First-principles data

When a substitutional phosphorus impurity at the nitrogen site (P_N) in PtLa2N2 (I4/mmm) (1 out of 10) is calculated with DFT-r2SCAN, the substitution energy is 0.93 eV.
When K2MgZrSe4 (P2/m) is calculated with DFT-r2SCAN, the bulk modulus is 43 GPa.
When the (100) surface of BiScSe3 (P21/m) (slab thickness = 13.0 Å) is calculated with DFT-PBEsol, the electron affinity (EA) is 5.19 eV.
When Pd4Cr (I4/m) is calculated with mBEEF (remark: not the ground state), the net magnetization is 0.70 μB/atom.